Computed values

At the DFT-HSE06 level, an O vacancy near the interface of amorphous SiO2 on amorphous InGaZnO4 (model 2) (5.3 Å into the amorphous SiO2 from interface 2, total charge +1, reaction: among the atoms of Si-H-Si, a step that breaks O-Si and Si-H and forms Si-Si and O-H) (remark: one path at one site in one model; a more direct path may be much lower; an end point may not be fully relaxed; may include a change elsewhere in the stack; more than one step, with one saddle converged; the path dips below its start; not checked against measurements) shows a barrier for the forward reaction of 2.74 eV.
At the DFT-r2SCAN level, a Si dangling bond with three Si back-bonds in the near-interface region of Si(001) covered by Al₂O₃ (0.9 Å into the Si from interface 1, the upper (001) face of Si against Al2O3, total charge 0, reaction: Si• + NH3 → Si-NH2 + H) (remark: one path at one site in one model; the bonds that change differ from those named; the released atom ends up bonded, not free; not checked against measurements) shows a barrier for the forward reaction of 1.73 eV.
At the DFT-HSE06 level, a twofold-coordinated N with a dangling bond (bonded to two Si) near Si₃N₄/GaN interfaces on polar GaN faces (5.2 Å into the amorphous Si3N4 from interface 1, the Ga face, (0001), of GaN against Si3N4, total charge 0, reaction: N• + H2 → N-H + H) (remark: one path at one site in one model; not checked against measurements) shows a barrier for the forward reaction of 0.63 eV, a reverse energy barrier of 0.84 eV and a ΔE_rxn of -0.21 eV.
At the DFT-r2SCAN level, a Si dangling bond back-bonded to two Si atoms and one O atom near the interface of a Si(001)/SiO₂/La-doped HfO₂ stack (0.5 Å into the Si from interface 1, the upper (001) face of Si against SiO2, total charge 0, reaction: Si• + H2 → Si-H + H) (remark: one path at one site in one model; the released atom ends up bonded, not free; may include a change elsewhere in the stack; the same calculation in HSE06 missed its lab check) shows a barrier for the forward reaction of 0.93 eV.
At the HISS level, a threefold-coordinated Si with two C and one N neighbours and an unpaired dangling bond, near the nitrided SiO₂/4H-SiC(112̄0) interface (0.6 Å into the 4H-SiC from interface 1, total charge 0, reaction: Si-H → bare Si + H on a nearby anion) (remark: one path at one site in one model; the same calculation in HSE06 missed its lab check) shows a barrier for the forward reaction of 3.18 eV.
At the r2SCAN+rVV10 level, a regular Ga-O bond near the interface of amorphous HfO2 on amorphous InGaZnO4 (1.4 Å into the amorphous InGaZnO4 from interface 1, total charge 0, reaction: among the atoms of Ga-O + H2, a step that breaks Ga-H, Ga-H and O-H and forms Ga-H, Ga-H and O-H) (remark: one path at one site in one model; a more direct path may be much lower; not checked against measurements) shows a barrier for the forward reaction of 0.85 eV and a reverse energy barrier of 1.26 eV.
According to DFT-r2SCAN, a Si dangling bond (backed by two Si and one Ge, a model of the Pb1 centre) near the interface of SiO₂ on biaxially strained Si₀.₇₅Ge₀.₂₅(001) (in-plane lattice constant of Si) (1.0 Å into the Si0.75Ge0.25 from interface 1, total charge 0, reaction: Si• + H2 → Si-H + H) (remark: one path at one site in one model; the same calculation in HSE06 missed its lab check) has a barrier for the forward reaction of 1.22 eV, a reverse energy barrier of 0.08 eV and a ΔE_rxn of 1.14 eV.
According to HISS, a Si dangling bond (backed by three O) near the interface of SiO2 on Si(001) under 1.5% biaxial tension (3.6 Å into the amorphous SiO2 from interface 2, total charge 0, reaction: Si• + H2 → Si-H + H) (remark: one path at one site in one model; the same calculation in HSE06 missed its lab check) has a barrier for the forward reaction of 0.48 eV, a reverse energy barrier of 0.24 eV and a ΔE_rxn of 0.24 eV.
At the r2SCAN+rVV10 level, O vacancy near the amorphous HfO₂/amorphous SiO₂ interface (1.5 Å into the amorphous SiO2 from interface 1, total charge 0, reaction: the O vacancy + H2 → 2 H on its cations) (remark: one path at one site in one model; the H2 is bound to the site; not checked against measurements) shows a barrier for the forward reaction of 0.13 eV, a reverse energy barrier of 0.81 eV and a ΔE_rxn of -0.68 eV.
At the RPBE level, a dangling bond of N3≡Ga• type near the SiO₂ interface with both polar faces of GaN (0.7 Å into the GaN from interface 1, the Ga face, (0001), of GaN against SiO2, total charge 0, reaction: Ga-H + H′2 → Ga-H′ + HH′) (remark: one path at one site in one model; an end point may not be fully relaxed; more than one step, with one saddle converged; not checked against measurements) shows a barrier for the forward reaction of 0.65 eV.
According to HISS, an As dangling bond (backed by two Ga and one As) near the interface of Al2O3 on As-terminated GaAs(001) (1.6 Å into the GaAs from interface 2, the lower As-terminated (001) face of GaAs against Al2O3, total charge 0, reaction: As-H → bare As + H in a nearby bond) (remark: one path at one site in one model; a route with other bond changes is lower; the bonds that change differ from those named; not checked against measurements) has a barrier for the forward reaction of 1.45 eV and a reverse energy barrier of 1.94 eV.
At the HISS level, a regular O atom near the interface of amorphous Al2O3 on amorphous In3GaZn2O8 (3.2 Å into the amorphous Al2O3 from interface 2, total charge +1, reaction: O-H → H on another O, sought towards the channel's middle) (remark: one path at one site in one model; the bonds that change differ from those named; not checked against measurements) shows a barrier for the forward reaction of 1.13 eV.
According to DFT-HSE06, O vacancy near the amorphous HfO₂/amorphous In₃GaZn₂O₈ interface (0.8 Å into the amorphous HfO2 from interface 1, total charge +2, reaction: H in the O vacancy + H on a nearby anion → the vacancy + H2) (remark: one path at one site in one model; may include a change elsewhere in the stack; the reactants have a lower arrangement; not checked against measurements) has a barrier for the forward reaction of 0.12 eV and a ΔE_rxn of -0.83 eV.
At the HISS level, host Ga-O bond close to the interface of an amorphous Al₂O₃ film on amorphous InGa₃Zn₂O₈ (0.9 Å into the amorphous InGa3Zn2O8 from interface 2, total charge 0, reaction: Ga-O + H2O → Ga-OH + H-O) (remark: one path at one site in one model; the reactants have a lower arrangement; not checked against measurements) shows a barrier for the forward reaction of 0.20 eV and a ΔE_rxn of -0.69 eV.
At the DFT-HSE06 level, O vacancy near the amorphous HfO₂/amorphous InGa₃Zn₂O₈ interface (5.5 Å into the amorphous HfO2 from interface 2, total charge +1, reaction: H in the O vacancy → the vacancy + H on a nearby anion) (remark: one path at one site in one model; not checked against measurements) shows a barrier for the forward reaction of 2.21 eV, a reverse energy barrier of 0.25 eV and a ΔE_rxn of 1.96 eV.
At the DFT-HSE06 level, a Si dangling bond (backed by three Si) near the interface of Si2N2O on Si(001) (1.0 Å into the Si from interface 2, total charge +1, reaction: Si-H + H in a bond of the channel → bare Si + H2) (remark: one path at one site in one model; the H2 is bound to the site; the reactants have a lower arrangement; this method missed its lab check) shows a barrier for the forward reaction of 0.78 eV and a ΔE_rxn of 0.47 eV.